Relaxed structures from a DFT study of vanadium (V, which isn't a vacancy) on C's site in C (Fd-3m)

They can include metastable forms, forms that only their symmetry keeps from distorting, and reference structures, such as a clean host or a free molecule. Many lattices were held, and may come from another functional. Learned potentials proposed many of the starting structures, and made any amorphous part.

A supercell with the defect (215 C and 1 V atoms, charge +1), relaxed in r2SCAN:
216
Lattice="0 0 10.6793 0 -10.6793 0 10.6793 0 0" pbc="T T T"
C 3.88 -6.55 0.197
C 3.997 -10.25 0.442
C 0.438 -10.241 0.443
C 2.213 -8.461 0.439
C 5.781 -8.451 0.448
C 9.344 -8.455 0.444
C 0.44 -6.675 0.437
C 7.581 -6.667 0.442
C 2.203 -4.873 0.42
C 5.791 -4.883 0.439
C 9.352 -4.889 0.441
C 0.441 -3.111 0.439
C 4.005 -3.11 0.437
C 7.571 -3.108 0.443
C 2.219 -1.342 0.441
C 5.785 -1.335 0.444
C 9.342 -1.333 0.444
C 7.561 -10.231 0.452
C 3.07 -9.411 1.336
C 6.665 -9.335 1.347
C 10.231 -9.349 1.334
C 1.326 -7.574 1.326
C 8.462 -7.564 1.336
C 3.086 -5.755 1.3
C 10.238 -5.784 1.331
C 6.741 -5.74 1.336
C 1.328 -3.998 1.328
C 4.904 -3.996 1.326
C 8.477 -3.985 1.333
C 3.114 -2.228 1.331
C 6.679 -2.222 1.334
C 10.233 -2.224 1.334
C 1.315 -0.468 1.333
C 4.894 -0.453 1.336
C 8.454 -0.444 1.337
V 4.588 -7.258 1.641
C 2.187 -10.28 2.225
C 5.787 -10.251 2.232
C 9.346 -10.239 2.226
C 0.44 -8.463 2.224
C 7.581 -8.457 2.232
C 2.21 -6.688 2.211
C 9.353 -6.674 2.225
C 0.448 -4.895 2.22
C 4.019 -4.88 2.211
C 7.61 -4.857 2.225
C 2.226 -3.118 2.22
C 5.793 -3.11 2.224
C 9.356 -3.107 2.224
C 0.438 -1.346 2.224
C 4.004 -1.344 2.225
C 7.569 -1.336 2.226
C 3.88 -8.702 2.349
C 6.033 -6.55 2.349
C 1.321 -9.362 3.116
C 8.462 -9.349 3.119
C 3.086 -7.6 3.144
C 10.238 -7.568 3.115
C 1.337 -5.787 3.113
C 4.93 -5.755 3.144
C 8.478 -5.778 3.122
C 3.117 -4.006 3.113
C 6.693 -3.991 3.116
C 10.242 -4.003 3.114
C 1.334 -2.232 3.114
C 4.898 -2.228 3.115
C 8.461 -2.223 3.116
C 3.108 -0.468 3.122
C 6.679 -0.452 3.119
C 10.232 -0.451 3.116
C 4.894 -9.411 3.16
C 6.741 -7.564 3.16
C 4.005 -10.28 4.043
C 0.439 -10.244 4.009
C 7.568 -10.238 4.007
C 2.203 -8.48 4.027
C 5.791 -8.461 4.016
C 9.352 -8.458 4.01
C 0.448 -6.68 4.004
C 4.019 -6.688 4.02
C 7.61 -6.674 4.043
C 2.23 -4.9 4
C 5.81 -4.873 4.027
C 9.358 -4.892 4.008
C 0.449 -3.118 4.004
C 4.01 -3.118 4.004
C 7.575 -3.109 4.009
C 2.222 -1.348 4.008
C 5.789 -1.342 4.01
C 9.346 -1.336 4.007
C 3.113 -9.362 4.909
C 10.234 -9.35 4.899
C 6.68 -9.35 4.901
C 1.328 -7.571 4.901
C 4.904 -7.574 4.903
C 8.477 -7.566 4.914
C 3.117 -5.787 4.893
C 6.693 -5.783 4.909
C 10.242 -5.785 4.896
C 1.338 -4.008 4.892
C 4.902 -3.998 4.901
C 8.462 -4.003 4.896
C 3.115 -2.232 4.896
C 6.68 -2.224 4.899
C 10.236 -2.227 4.895
C 1.333 -0.453 4.896
C 4.896 -0.468 4.915
C 8.456 -0.447 4.898
C 2.221 -10.245 5.791
C 5.787 -10.241 5.791
C 9.344 -10.237 5.788
C 0.441 -8.46 5.789
C 4.005 -8.463 5.789
C 7.571 -8.457 5.791
C 2.226 -6.68 5.782
C 5.793 -6.675 5.789
C 9.356 -6.676 5.792
C 0.449 -4.896 5.781
C 4.01 -4.896 5.782
C 7.575 -4.89 5.791
C 2.226 -3.118 5.781
C 5.791 -3.11 5.789
C 9.348 -3.114 5.785
C 0.444 -1.338 5.785
C 4.006 -1.346 5.792
C 7.567 -1.334 5.788
C 1.331 -9.35 6.675
C 4.896 -9.349 6.678
C 8.454 -9.346 6.68
C 3.114 -7.568 6.671
C 6.679 -7.566 6.678
C 10.233 -7.566 6.676
C 1.334 -5.785 6.667
C 4.898 -5.784 6.671
C 8.461 -5.783 6.677
C 3.115 -4.003 6.667
C 6.68 -4.001 6.675
C 10.236 -4.004 6.673
C 1.335 -2.227 6.673
C 4.896 -2.224 6.676
C 8.456 -2.224 6.676
C 3.113 -0.452 6.677
C 6.677 -0.445 6.68
C 10.233 -0.447 6.676
C 0.441 -10.237 7.565
C 4.003 -10.239 7.563
C 7.563 -10.233 7.57
C 2.22 -8.459 7.557
C 5.785 -8.455 7.565
C 9.342 -8.455 7.567
C 0.438 -6.676 7.553
C 4.004 -6.674 7.556
C 7.569 -6.673 7.563
C 2.222 -4.892 7.551
C 5.789 -4.889 7.557
C 9.346 -4.893 7.563
C 0.444 -3.114 7.561
C 4.006 -3.107 7.553
C 7.567 -3.111 7.565
C 2.223 -1.336 7.563
C 5.785 -1.333 7.567
C 9.344 -1.334 7.565
C 3.111 -9.349 8.447
C 1.315 -7.566 8.432
C 4.894 -7.564 8.447
C 3.108 -5.778 8.431
C 6.679 -5.781 8.447
C 10.232 -5.783 8.448
C 1.333 -4.003 8.447
C 4.896 -3.985 8.432
C 3.113 -2.223 8.448
C 6.671 -9.341 8.46
C 10.229 -9.346 8.455
C 8.453 -7.563 8.455
C 8.456 -4.001 8.453
C 6.677 -2.219 8.455
C 10.233 -2.224 8.452
C 1.331 -0.447 8.453
C 4.893 -0.444 8.455
C 8.452 -0.443 8.457
C 2.222 -10.238 9.341
C 5.778 -10.231 9.348
C 9.339 -10.233 9.346
C 0.438 -8.457 9.338
C 3.997 -8.457 9.328
C 7.561 -8.448 9.348
C 2.187 -6.675 9.299
C 5.787 -6.667 9.328
C 9.346 -6.673 9.34
C 0.439 -4.891 9.334
C 4.005 -4.857 9.299
C 7.568 -4.892 9.341
C 2.221 -3.109 9.334
C 5.787 -3.108 9.338
C 9.344 -3.111 9.342
C 0.441 -1.334 9.342
C 4.003 -1.336 9.34
C 7.563 -1.33 9.346
C 1.328 -9.35 10.229
C 4.882 -9.335 10.244
C 8.449 -9.341 10.238
C 3.07 -7.564 10.168
C 6.665 -7.552 10.244
C 10.231 -7.566 10.23
C 1.321 -5.783 10.216
C 8.462 -5.781 10.23
C 4.894 -5.74 10.168
C 3.113 -3.99 10.216
C 6.68 -3.998 10.229
C 10.234 -4.001 10.229
C 1.331 -2.224 10.229
C 4.896 -2.222 10.23
C 8.454 -2.219 10.232
C 3.111 -0.453 10.23
C 6.671 -0.439 10.238
C 10.229 -0.445 10.232
